C8H6Se2 [P21/c] (at 4 GPa) was studied in HSE06+BSE, where its binding energy of the first direct exciton equals 0.573 eV and its lowest bright exciton energy equals 2.603 eV.